First-principles data

Formula, Theory, Remark, Nearest O neighbor distance in the transition-state geometry of the most favorable hop [Å], Elevation above the unadsorbed surface's outermost atom at the activated state of the easiest hop [Å], Bader charge at the transition state of the lowest-barrier hop [e], "abs(μ_spin) on the adatom (Hirshfeld, easiest-hop saddle) [μB]"
"a single Ag adatom on bare α-quartz SiO2(0001), closed by siloxane bridges", r²SCAN+rVV10, the saddle is unconfirmed, 2.93, 2.75, 0.03, 0.89